{"formula": "C occupying a lattice site of Si with additional H near the interface between a film of Si₄O₅N₂ and its Si(001) substrate", "case": "3.5 Å deep in Si, measured from interface 1", "xc": "r2SCAN", "remark": "one site in one model; this method missed its lab check", "C-H bond distance, charge state 0 [Å]": 1.119, "harmonic wavenumber of the C-H stretching vibration for charge state 0 [1/cm]": 2584, "anharmonic ν(C-H), q = 0 [1/cm]": 2216, "harmonic ν̃(C–D) for defect charge 0 [1/cm]": 1898, "ν_anh(C-D), charge 0 [1/cm]": 1711}
{"formula": "near-interface V_O(H)_2 defect in the SiO₂/4H-SiC(112̄0) stack", "case": "0.6 Å from interface 1 on the amorphous SiO₂ side", "xc": "r2SCAN", "remark": "one site in one model; the passivant doesn't stay bonded at the defect; this method missed its lab check", "C-H bond distance, charge state 0 [Å]": 1.082, "harmonic wavenumber of the C-H stretching vibration for charge state 0 [1/cm]": 3185, "anharmonic ν(C-H), q = 0 [1/cm]": 3074, "harmonic ν̃(C–D) for defect charge 0 [1/cm]": 2338, "ν_anh(C-D), charge 0 [1/cm]": 2278}